First-principles data

| compound | symmetry | system | method | remark | result |
|---|---|---|---|---|---|
| NiAl | Pm-3m, no. 221 | step (edge ∥ [011]) on the (100) surface (Al termination), unreconstructed, one layer high, from the vicinal (2 -1 1) surface with terraces 4.0 Å wide, second lowest-energy edge termination in PBEsol at midway chemical potentials, whose least coordinated atom is Ni with 8 neighbours, with 1 fewer Al atom per period than the crystal and its terraces would have | PBEsol | such dipoles came out smaller than the few measured ones | dipole moment per step-edge period μ_step (positive for a work function decrease) -0.225 D |
| process CuBr(g) + e⁻ → Cu⁺(g) + Br(g) + 2e⁻ | - | - | ωB97M-V//ωB97X-D3(BJ) | not checked against measurements; includes a large, rough spin-orbit shift | thermochemical threshold E_th(0 K) 10.96 eV |
| pristine Ir(111) | - | Si atom (in ClSi; bonded to Cl, and to 3 Ir of the surface) of reacted SiH3Cl (split into ClSi (on Ir) and 3 × H (on Ir)), θ = 0.98 nm⁻² | PBEsol ΔSCF on r2SCAN+rVV10 geometries | not checked against measurements; other products may be lower | vacuum-referenced Si 2p3/2 BE shift (adsorbate-free substrate's work function added) from the gas-phase SiH3Cl value for Si with bonds to 3 H and Cl -1.93 eV |
| a-InGaZnO4 (low density, 5.24 g/cc) | - | Zn atom (bonded to 4 O; 2.74 Å from the defect) at interstitial H (charge +1; as a hydroxyl; nearest metals In at 2.6 Å, Zn at 2.7 Å, Zn at 2.7 Å, Zn at 2.7 Å and Ga at 3.3 Å) | r2SCAN | not checked against measurements; a learned potential made the glass; without the cell's charged background, about 0.2 eV higher per unit of positive charge; with the core hole its sign may differ | initial-state contribution to the Zn 1s binding energy shift from the average over Zn atoms in the defect-free film -0.02 eV; initial-state Zn 1s core-level shift (CLS) from the same atom's binding energy in the pristine structure 0.21 eV |